SevenNet-0 (machine-learned potential) predicts that Na2Cr2O7 (space group C2/m) has a shear modulus (Hill average) of 11.47 GPa, a Young's modulus (Hill average) of 30.09 GPa, a Poisson's ratio (Hill average) of 0.312, a longitudinal speed of sound in a polycrystal of 4.082 km/s, a transverse speed of sound in a polycrystal of 2.134 km/s and an elastic Debye temperature of 283.8 K.
LMBJ predicts that nitronium nitrate (N2O5) (at 2 GPa) (remark: doubtful) has a hole mass (harmonic mean over directions) of 5.545 m_e.